Computed values

1. (1 0 0)-oriented Zn$_{3}$S$_{2}$Se surface (Imm2, orthorhombic), 9.6 Å slab: Stillinger-Weber (force field) surface energy 1.1 J/m²